Computed values

compound, space group, system, functional, lattice constant a [Å], lattice constant c [Å], mean distance from the doped site to its 4 nearest neighbours [Å], change in volume per atom [%]
HfZrSi2O8, I-4m2, "Al on the Si site (Al_Si) (site 2 of 2), 1 in every 6 substituted", PBEsol, 6.604, 6.027, 1.733, 1.163